Crystal  System  Theory  Remark  Molecular ΔE_ads (negative for binding) [eV]
bare Cu(111) surface  (diethylamino)trimethylsilane adsorbed, 0.88 nm² cell  RPBE//r²SCAN+rVV10  not checked against measurements  0.76
α-cristobalite SiO2(101) with 4.9 single silanols per nm²  bis(ethylcyclopentadienyl)ruthenium adsorbed on a full inhibitor layer of (dimethylamino)trimethylsilane (bound by SiMe3(NMe2) + H* → SiC3H9* + C2H7N; 2.5 per nm²), 1.63 nm² cell  r²SCAN+rVV10  not checked against measurements  -0.63